Calculated properties

With PBEsol+U+V, we obtain for GaVO4 (space group I-4) (element: V) a mean linear-response U of 6.95 eV, an average metal–ligand intersite Hubbard V from linear response of 1.72 eV and a fraction of d character at the top of the valence band in PBEsol+U+V of 0.00 %.